DFT results

4H-SiC [P6_3mc], Cl_C-C_Si associate, hexagonal (h) C site and quasicubic (k) Si site, spin moment 0 μB (q = +3) and 1 μB (q = +2), metastable at q = +2 by HISS (remark: such values missed their lab check) => relaxation energy in charge state +3, from the equilibrium geometry of charge state +2 0.43 eV, electron–phonon coupling strength (Huang–Rhys factor) in charge state +3, from the geometry of charge state +2 5.1, energy of the effective phonon mode at charge +3, 1D configuration coordinate for the +3/+2 transition 80 meV, relaxation energy in charge state +2, from the equilibrium geometry of charge state +3 0.40 eV, electron–phonon coupling strength (Huang–Rhys factor) in charge state +2, from the geometry of charge state +3 4.9, energy of the effective phonon mode at charge +2, 1D configuration coordinate for the +3/+2 transition 76 meV
α-Al2O3 [R-3c], Pt_Al defect, total spin moment of 1 μB in the +2 charge state and 0 μB in the +1 charge state by HISS (remark: such values missed their lab check) => relaxation energy in charge state +2, from the equilibrium geometry of charge state +1 0.98 eV, electron–phonon coupling strength (Huang–Rhys factor) in charge state +2, from the geometry of charge state +1 14, energy of the effective phonon mode at charge +2, 1D configuration coordinate for the +2/+1 transition 59 meV, relaxation energy in charge state +1, from the equilibrium geometry of charge state +2 1.20 eV, electron–phonon coupling strength (Huang–Rhys factor) in charge state +1, from the geometry of charge state +2 16, energy of the effective phonon mode at charge +1, 1D configuration coordinate for the +2/+1 transition 66 meV
C-type Y2O3, Si_Y defect, Y site surrounded by 6 O atoms averaging 2.28 Å away, m_tot(q = +1) = 0 μB, m_tot(q = 0) = 1 μB by HISS (remark: one charge is never the lowest (negative U); such values missed their lab check) => relaxation energy in charge state +1, from the equilibrium geometry of charge state 0 1.25 eV, electron–phonon coupling strength (Huang–Rhys factor) in charge state +1, from the geometry of charge state 0 32, energy of the effective phonon mode at charge +1, 1D configuration coordinate for the +1/0 transition 34 meV, relaxation energy in charge state 0, from the equilibrium geometry of charge state +1 1.02 eV, electron–phonon coupling strength (Huang–Rhys factor) in charge state 0, from the geometry of charge state +1 26, energy of the effective phonon mode at charge 0, 1D configuration coordinate for the +1/0 transition 34 meV
diamond cubic Si [Fd-3m], B on Si's site next to Pt on Si's site, net spin 0 μB at charge +1 and 1 μB at charge 0 by DD-r2SCAN (remark: such values missed their lab check) => relaxation energy in charge state +1, from the equilibrium geometry of charge state 0 0.07 eV, electron–phonon coupling strength (Huang–Rhys factor) in charge state +1, from the geometry of charge state 0 3.7, energy of the effective phonon mode at charge +1, 1D configuration coordinate for the +1/0 transition 19 meV, relaxation energy in charge state 0, from the equilibrium geometry of charge state +1 0.08 eV, electron–phonon coupling strength (Huang–Rhys factor) in charge state 0, from the geometry of charge state +1 3.9, energy of the effective phonon mode at charge 0, 1D configuration coordinate for the +1/0 transition 20 meV
ZnTe [F-43m], Cl_Te defect, total spin moment of 1 μB in the 0 charge state and 0 μB in the -1 charge state by HISS (remark: one charge is never the lowest (negative U); from an extrapolated curve; such values missed their lab check) => relaxation energy in charge state -1, from the equilibrium geometry of charge state 0 1.67 eV
periclase (MgO), C_O defect, total spin moment of 3 μB in the +1 charge state and 2 μB in the 0 charge state by DD-r2SCAN (remark: such values missed their lab check) => relaxation energy in charge state +1, from the equilibrium geometry of charge state 0 1.27 eV, electron–phonon coupling strength (Huang–Rhys factor) in charge state +1, from the geometry of charge state 0 19, energy of the effective phonon mode at charge +1, 1D configuration coordinate for the +1/0 transition 58 meV, relaxation energy in charge state 0, from the equilibrium geometry of charge state +1 1.31 eV, electron–phonon coupling strength (Huang–Rhys factor) in charge state 0, from the geometry of charge state +1 19, energy of the effective phonon mode at charge 0, 1D configuration coordinate for the +1/0 transition 61 meV
ordered Hf0.5Zr0.5O2 [Pc], Ti_Hf defect, total spin moment of 0 μB in the 0 charge state and 1 μB in the -1 charge state by HISS (remark: such values missed their lab check) => relaxation energy in charge state 0, from the equilibrium geometry of charge state -1 1.19 eV, electron–phonon coupling strength (Huang–Rhys factor) in charge state 0, from the geometry of charge state -1 23, energy of the effective phonon mode at charge 0, 1D configuration coordinate for the 0/-1 transition 47 meV, relaxation energy in charge state -1, from the equilibrium geometry of charge state 0 1.26 eV, electron–phonon coupling strength (Huang–Rhys factor) in charge state -1, from the geometry of charge state 0 26, energy of the effective phonon mode at charge -1, 1D configuration coordinate for the 0/-1 transition 43 meV
monoclinic HfO2 [P21/c], vacancy of Hf next to interstitial H, net spin 1 μB at charge 0 and 0 μB at charge -1 by DD-r2SCAN (remark: such values missed their lab check) => relaxation energy in charge state 0, from the equilibrium geometry of charge state -1 1.52 eV, electron–phonon coupling strength (Huang–Rhys factor) in charge state 0, from the geometry of charge state -1 44, energy of the effective phonon mode at charge 0, 1D configuration coordinate for the 0/-1 transition 31 meV, relaxation energy in charge state -1, from the equilibrium geometry of charge state 0 1.64 eV, electron–phonon coupling strength (Huang–Rhys factor) in charge state -1, from the geometry of charge state 0 47, energy of the effective phonon mode at charge -1, 1D configuration coordinate for the 0/-1 transition 31 meV